Calculated properties

r2SCAN+D3(BJ) predicts that MgCuAs(11-20) (#156) (8.2 Å film) has an ionization energy of 4.07 eV.

r2SCAN predicts that Y3Si(010) (#62) (4.5 Å film) has a surface energy of 1.20 J/m².

PBEsol gives the neutral Si self-interstitial (Si_i) in BaUSi2O8 (#63) (24-atom cell) (remark: doubtful: the moment doesn't fit the electron count, so bands are partly filled on this k-mesh) a net spin moment of the cell of 1.5 μB and a largest spin moment on one atom of 0.534 μB.

r2SCAN predicts that substitutional Ge on the Al site (Ge_Al) in YScPt4Al2 (#187) (1 in 8) has a density of states within about 0.4 eV of the Fermi level of 0.470 states/eV per atom.

HSE06+D3 predicts that a 2D sheet of GaBNP (#12) (2 layers) has a cleavage energy of 0.35 J/m².

PBEsol gives La4Te2SeS (#10) a formation energy of -1.87 eV per atom.

r2SCAN gives Ta2Co3Cu3(010) (#8) (5.4 Å film) (remark: doubtful: it includes the strain energy of another functional's geometry) a surface energy of 2.74 J/m².

HSE06 predicts that Ta3V8Au (P3m1) has a density of states within about 0.4 eV of the Fermi level of 0.669 states/eV per atom, a shear modulus (Hill average) of 69.14 GPa, a Young's modulus (Hill average) of 186.8 GPa, an elastic constant C11 of 306.5 GPa, an elastic constant C12 of 169.8 GPa and an elastic constant C13 of 151.9 GPa.

MS-B86bl gives Nb5Ru3(110) (#123) (11.2 Å film) a density of states within about 0.2 eV of the Fermi level of 0.943 states/eV per atom.

LDA gives neutral Cu on the C site (Cu_C) (site 1 of 3) in CuN3C3H4Cl (#2) (24-atom cell) a net spin moment of the cell of 1 μB and a largest spin moment on one atom of 0.371 μB.

r2SCAN gives the (110) surface of Nb2VAu (P4/mmm) (4.6 Å film) a work function of 4.22 eV.

PET-MAD-S 1.6+D3(BJ) (machine-learned potential) predicts that AgCuAl2S4(100) (#121) (8.0 Å film) has a surface energy of 1.43 J/m².

r2SCAN predicts that In2Ga3PAs4(010) (#44) (10.2 Å film) has an electron affinity of 4.32 eV.

r2SCAN-L gives NbVMo2Pt8 (#69) a calculated band gap of 0.00 eV.

r2SCAN predicts that Pd3Mg (#69) has a lattice constant a of 5.605 Å, a lattice constant b of 5.608 Å, a lattice constant c of 7.773 Å, a density of 9.341 g/cm³, a mean distance to the nearest neighbour of 2.776 Å and a mean distance from Mg to its 12 nearest neighbours of 2.785 Å.

SevenNet-l3i5 (machine-learned potential) gives CdZn3O4 (#121) a formation energy of -1.31 eV per atom.